First-principles data

Calculations on hexagonal ordered W0.25Mo0.75S2 (P-6m2, No. 187) (-2.4% (0001) biaxial strain) with LDA yield an average in-plane stress (tensile positive) of -8.012 GPa.